Simulation summary

formula & case & functional & remark & result \\
\hline
reaction Co(tmeda)Cl2* → Co(CH3N(CH3)CH2CHN(CH3)CH3)Cl2* + H* on Si-terminated CoSi2(111) precovered with 8.1 Cl per nm² & 1.49 nm² cell, tmeda: tetramethylethylenediamine & rev-vdW-DF2 & the barrier may be far too high, as the path may not begin at the reactant's lowest pose; the surface itself rearranges & d(C–H) at the transition state for the bond being cleaved 1.66 Å; TS imaginary mode frequency with a frozen slab (absolute value) 753 cm⁻¹; net Bader charge of the adsorbate at the transition state 0.20 e; ZPE correction to E$_a$,fwd -0.17 eV \\
the reaction CH3CC* → CH2CC* + H* on Al-terminated NiAl(100) & - & rev-vdW-DF2 & - & d(C–H) at the transition state for the bond being cleaved 1.59 Å; TS imaginary mode frequency with a frozen slab (absolute value) 1170 cm⁻¹; net Bader charge of the adsorbate at the transition state -2.84 e; ZPE correction to E$_a$,fwd -0.14 eV \\
surface reaction CHC(CF$_3$)O(ads) + O(ads) → CC(CF$_3$)O(ads) + OH(ads) on Rh(100) & - & rev-vdW-DF2 & - & d(C–H) at the transition state for the bond being cleaved 1.38 Å; H-O separation at the saddle point for the nascent bond 1.22 Å; TS imaginary mode frequency with a frozen slab (absolute value) 1401 cm⁻¹; net Bader charge of the adsorbate at the transition state -1.30 e; ZPE correction to E$_a$,fwd -0.12 eV \\
the reaction cyclo[CCCH2CHCHCHCHCH2]* → cyclo[CCCH2CHCHCHCHCH]* + H* on Al/Cu-terminated θ-CuAl2(101) & - & rev-vdW-DF2 & - & d(C–H) at the transition state for the bond being cleaved 1.58 Å; TS imaginary mode frequency with a frozen slab (absolute value) 947 cm⁻¹; net Bader charge of the adsorbate at the transition state -2.27 e; ZPE correction to E$_a$,fwd -0.21 eV \\